{"formula": "amorphous InGaZnO4 cooled from the melt at 270 K/ps", "case": "O atom (bonded to 2 In and 1 Ga; to 2 In, 1 Ga and 1 Zn without the defect; 2.10 Å from the defect) at interstitial H (charge +1; as a hydroxyl; nearest metals Zn at 2.5 Å, Ga at 2.6 Å, In at 2.6 Å, Zn at 2.9 Å and In at 3.1 Å)", "xc": "HSE06 on r2SCAN geometries", "remark": "such values missed their lab check; a learned potential made the glass", "quadrupole coupling C_Q of ¹⁷O [MHz]": 4.04}
{"formula": "isolated neutral Cu–Ag diatomic system", "case": "lowest state found, positive when the dipole vector (− to +) points toward Ag", "xc": "scalar-relativistic r2SCAN", "dipole moment (0.3 Å apart) [D]": 0.32, "dipole moment (0.35 Å apart) [D]": 0.15, "dipole moment (0.4 Å apart) [D]": 1.12, "dipole moment (0.45 Å apart) [D]": 2.07, "dipole moment (0.5 Å apart) [D]": -0.36, "dipole moment (0.6 Å apart) [D]": 0.51}
{"formula": "F atom loss from gaseous PbF3 to form PbF2", "xc": "PBE0-D3(BJ)//ωB97X-D3(BJ)", "remark": "not checked against measurements", "bond dissociation energy at 0 K [eV]": 1.47}
{"formula": "amorphous AlF3", "case": "reaction Al* + 3 F* + HI(g) → Al vacancy + AlF2I(g) + HF(g) at a top Al atom (originally bonded to 5 F), 1.39 nm² cell", "xc": "RPBE//r2SCAN+rVV10", "remark": "r2SCAN+rVV10 missed its lab check on which materials etch; one site of one small amorphous model", "overall reaction energy per atom removed [eV]": 2.70}
{"formula": "α-Ga2O3", "sg": "#167", "case": "Ta atom occupying a Ga lattice site, +2 charge state, 1 × 10²⁰ defects per cm³, excluding scattering by free carriers, isotropic average", "xc": "HSE06 (partly with r2SCAN force constants) + T-matrix and Boltzmann transport", "remark": "the same calculation in r2SCAN missed its lab check on dopants that give free carriers; the defect's scattering is probably a little low", "lattice thermal conductivity at 300 K (with only the defect's force-constant change) [W/(m K)]": 13.4}
{"formula": "MoN", "sg": "Pnma", "case": "Si migration by the vacancy mechanism, on Mo's site, paired with a vacancy of Mo, axes b < c < a", "xc": "PBEsol on r2SCAN geometries", "remark": "not checked against measurements; the perfect host can distort, which makes this less sure; a structure wasn't relaxed in its final electronic state; may not be converged with the cell's size", "solute-vacancy binding energy (positive if they attract) [eV]": 1.00}
{"formula": "HfS2 on ZrS2 (antiparallel heterobilayer, AbC BaC stacking)", "case": "stacking listed bottom to top, anions in uppercase, layers strained to a common in-plane lattice constant", "xc": "optB86b-vdW", "remark": "not checked against measurements", "electrostatic potential step (vacuum above minus below) [mV]": -24.9, "interlayer shear mode of rigid layers [cm-1]": 14.7, "interlayer breathing mode of rigid layers [cm-1]": 35.5}
{"formula": "gaseous Ru(CO)3(CNMe)", "case": "name: tricarbonyl(methyl isocyanide)ruthenium", "xc": "binary-encounter-Bethe (BEB) theory on Hartree-Fock orbitals with an ωB97M-V threshold", "remark": "not checked against measurements; Hartree-Fock's electronic state may differ from DFT's", "total electron-impact ionization cross section at 50 eV [Å²]": 17.4, "total electron-impact ionization cross section at 70 eV [Å²]": 19.1, "total electron-impact ionization cross section at 100 eV [Å²]": 19.3, "total electron-impact ionization cross section at 200 eV [Å²]": 16.2, "total electron-impact ionization cross section at 500 eV [Å²]": 9.92, "total electron-impact ionization cross section at 1000 eV [Å²]": 6.13}
{"formula": "cubic GaP", "sg": "#216", "case": "Ge substituting for Ga at the (110) antiphase boundary, laterally displaced from the ideal structure, net charge +1 e (e > 0)", "xc": "PBEsol on rescaled r2SCAN geometries (VASP)", "remark": "not checked against measurements; the reference site may not be converged", "segregation energy (on the site nearest the fault plane, negative if bound) [eV]": -0.340}
{"formula": "hydrogen-passivated Si0.5Ge0.5(100)-2×1 surface with a single H bonded to every dimer atom", "case": "etch step (*Ge)2SiH2 → the surface without it + SiH2(g) (SiH2 leaving; once the site has reacted with 1 H2), Si site, starting coordination 2 H (1.49, 1.49 Å) + 2 Ge (2.38, 2.38 Å), rupture of the 2.38 Å bond, lateral cell area 1.22 nm²", "xc": "r2SCAN+rVV10", "remark": "one random arrangement of the alloy", "zero-point correction to the reaction energy (to the separated products) [eV]": -0.19}
{"formula": "MeCpH adsorbed on Pt(111)", "case": "MeCpH: 1-methylcyclopentadiene", "xc": "RPBE//rev-vdW-DF2", "remark": "the same calculation in rev-vdW-DF2 missed its lab check", "adsorption energy (negative if bound) [eV]": -0.70, "formation energy (against CH4(g) and H2(g)) [eV]": 6.43}
{"formula": "(Sc, F) co-substituted perovskite CaTiO3 (1 Sc on Ti sites and 1 F on O sites per 8 formula units)", "case": "0 K clamped monodomain response, lowest-energy atomic arrangement found, zero-stress geometry in P1, axes apc ≤ bpc ≤ cpc", "xc": "GGA-PBEsol", "remark": "the same calculation in r2SCAN+rVV10 missed its lab check; functionals disagree on how polar it is; the cell is polar, so this may be a frozen ferroelectric's response; r2SCAN+rVV10 overestimates undoped CaTiO3's permittivity", "mean static permittivity": 155, "static permittivity along a": 142, "static permittivity along b": 220, "static permittivity along c": 103}
{"formula": "amorphous HfF4 model", "case": "reaction Hf* + 4 F* + CH3OH(g) → Hf vacancy + HfF3(OCH3)(g) + HF(g) at a top Hf atom (originally bonded to 6 F), 1.39 nm² slab cell", "xc": "rev-vdW-DF2//r2SCAN+rVV10", "remark": "r2SCAN+rVV10 missed its lab check on which materials etch; one site of one small amorphous model", "overall reaction energy per atom removed [eV]": 2.56}
{"formula": "TiN(111) with θ(O) = 1 at the next N sites and θ(H) = 1/3 on top of the O", "case": "reaction O-[C5H13O2Si]* + MoO2Cl2 → O-MoO2Cl* + [C5H13O2Si]Cl at a full inhibitor layer of trimethoxy(propyl)silane (bound by Si(nPr)(OMe)3 + H* → SiC5H13O2* + CH4O; 1.8 per nm²), in-plane cell area 1.62 nm²", "xc": "r2SCAN+rVV10", "remark": "not checked against measurements; a surface atom is drawn up, over an unknown barrier; from a constrained structure, not a true saddle; other bonds change too; the adsorbed precursor is ionized, so this holds only at about one per cell", "activation barrier (from the adsorbed state) [eV]": 0.96}
{"formula": "tetragonal Pt2CuIn", "sg": "#123", "xc": "PBEsol + Boltzmann transport with electron-phonon scattering", "remark": "the same calculation in r2SCAN missed its lab check on Hall coefficients for a constant mean free path", "ordinary weak-field Hall coefficient at 295 K (negative if electron-like) (field along a) [×10⁻¹⁰ m³/C]": 2.81, "ordinary weak-field Hall coefficient at 295 K (negative if electron-like) (field along c) [×10⁻¹⁰ m³/C]": 8.16, "ordinary weak-field Hall coefficient at 295 K (negative if electron-like) (averaged over directions) [×10⁻¹⁰ m³/C]": 4.59, "phonon-limited Hall mobility at 295 K (from the means over directions) [cm²/(V s)]": 63}
{"formula": "Al-doped t-ZrO2 (P42/nmc) with 6.25% cation substitution, 1.56% charge-compensating and 1.56% uncompensated O vacancies per O site", "case": "fully relaxed Zr30Al2O62 supercell, one special quasi-random structure", "xc": "GGA-PBEsol", "remark": "not checked against measurements", "shortest edge of the pseudocubic cell [Å]": 5.045, "middle edge of the pseudocubic cell [Å]": 5.048, "longest edge of the pseudocubic cell [Å]": 5.157}
{"formula": "hydrogen atom adsorbed on the clean (110) facet of InP", "case": "θ = 0.68 nm⁻²", "xc": "RPBE-D3//r2SCAN+rVV10", "remark": "the same calculation in r2SCAN+rVV10 missed its lab check", "adsorption energy (negative if bound) [eV]": -2.03, "adsorption energy (against half a free H2 molecule) [eV]": 0.26}
{"formula": "substitutional La on the Zn site at the 180° domain wall lying in the (21-30) plane of wurtzite ZnO", "case": "kinked IDB*, kink spacing 2½ cells, migrating by kink motion, charge state +1, one defect per 89 Å² of wall", "xc": "r2SCAN on r2SCAN+rVV10 geometries", "remark": "not checked against measurements; uncorrected for its images' field, which can attract the wall", "binding energy to the wall (positive if they attract) [eV]": 0.094, "size of its energy difference between the two domains [eV]": 0.000}
{"formula": "Zn-Ti co-doped h-BN-like AlN (16.7% Zn, 16.7% Ti of cation sites), constrained to be planar", "case": "fully relaxed Al32Zn8Ti8N48 supercell, one special quasi-random structure", "xc": "LDA", "remark": "not checked against measurements", "lattice constant a [Å]": 3.322, "lattice constant c [Å]": 4.196}
{"formula": "amorphous 3:2:1 indium-gallium-zinc oxide", "case": "O atom (bonded to 2 In and 1 Zn; 3.33 Å from the defect) at interstitial H (charge +1; as a hydroxyl; nearest metals Ga at 2.4 Å, In at 2.6 Å, Zn at 2.6 Å, Ga at 2.8 Å and In at 3.1 Å)", "xc": "HSE06 on r2SCAN geometries", "remark": "such values missed their lab check; a learned potential made the glass", "quadrupole coupling C_Q of ¹⁷O [MHz]": 6.03}
{"formula": "gas-phase reaction e + InClI2 → InI2 + Cl⁺ + 2e", "xc": "B2GP-PLYP-D3(BJ)//ωB97X-D3(BJ)", "remark": "not checked against measurements", "thermochemical threshold energy at 0 K [eV]": 16.41}
{"formula": "cubic C", "sg": "#227", "case": "substitutional Se, +2 charge state, 1 × 10²⁰ defects per cm³, excluding phonon scattering by free carriers", "xc": "r2SCAN + T-matrix and Boltzmann transport", "remark": "this method missed its lab check on dopants that give free carriers", "mean phonon-defect scattering rate (4 THz) [ns⁻¹]": 2.0, "mean phonon-defect scattering rate (6 THz) [ns⁻¹]": 20, "mean phonon-defect scattering rate (8 THz) [ns⁻¹]": 290, "mean phonon-defect scattering rate (12 THz) [ns⁻¹]": 140, "mean phonon-defect scattering rate (16 THz) [ns⁻¹]": 85, "mean phonon-defect scattering rate (24 THz) [ns⁻¹]": 89}
{"formula": "gaseous V(O)Me", "case": "name: methyloxovanadium", "xc": "ωB97X-D3(BJ)", "zero-point energy [eV]": 1.000, "lowest harmonic wavenumber [cm-1]": 64, "highest harmonic wavenumber [cm-1]": 3125}
{"formula": "aqueous reaction HF + H4O7Si4 (SMILES O[Si]12O[SiH]3O[SiH](O[SiH](O3)O1)O2) → H5FO7Si4 (SMILES O[SiH]1O[SiH]2O[SiH](O1)O[Si](O)(F)O2)", "case": "pure water as a continuum only, non-dissociated solutes at 1 mol/L", "xc": "ωB97M-V/C-PCM//B3LYP-D4", "remark": "checked against only a few measurements", "Gibbs energy of reaction at 25 °C [kJ/mol]": -75.8}